Simulation summary

Within r2SCAN on r2SCAN+rVV10 geometries, a surface Ru atom (bonded to H and 9 Ru, and to S of the adsorbate; 0.1 Å above the adsorbate-free surface's top heavy atom) beside reacted MeSH (split into CH3S (on Ru) and H (on Ru)) on bare Ru(0001) (coverage 0.99 per nm²) (remark: other products may be lower) is found to have a Q<sub>Bader</sub> of Ru (ground state) of 0.12 e and a Bader charge on core-ionised Ru, counting the hole's positive charge of -0.19 e.